crystal  space group  case  functional  lowest optical phonon at the zone centre (negative if imaginary) [cm⁻¹]
TeSe3  P4/mmm  -0.8% uniaxial strain along [001]  DFT-LDA  63.91